[harmonic transition-state theory on optB88-vdW//rev-vdW-DF2] the reaction CHCHCH* → C2H2* + CH* on Ni(111) (remark: the same calculation in rev-vdW-DF2 missed its lab check on barriers; the saddle has no imaginary mode on a rigid slab; the barrier may be too low, as DFT didn't follow the whole path): decadic logarithm of the forward rate coefficient in s⁻¹ at 200 °C = 4.5, decadic logarithm of the forward rate coefficient in s⁻¹ at 300 °C = 6.0, decadic logarithm of the forward rate coefficient in s⁻¹ at 400 °C = 7.0, base-10 logarithm of the per-site reverse rate constant in s⁻¹ at 300 °C and unit coverages = 3.5
[rev-vdW-DF2] adsorbed H2O on bare W(110), coverage 0.88 per nm², intact (remark: the same calculation in r2SCAN+rVV10 missed its lab check): adsorption energy E_ads (negative = exothermic) = -0.72 eV
[GGA-PBEsol] (Zn, Sn)-codoped w-AlN with Zn on 4.17% and Sn on 4.17% of cation sites, stress-free, one quasi-random Al44Zn2Sn2N48 cell, single domain (remark: not checked against measurements): elastic constant C11 = 363 GPa, elastic constant C12 = 133 GPa, elastic constant C13 = 106 GPa, elastic constant C33 = 346 GPa, elastic constant C44 = 104 GPa
[ωB97M-V//ωB97X-D3(BJ)] the gas-phase silylation CuCl + SiH4 → Cu(SiH3) + HCl (remark: not checked against measurements): ΔH‡(298 K) relative to separated reactants on the singlet surface = 92.4 kJ/mol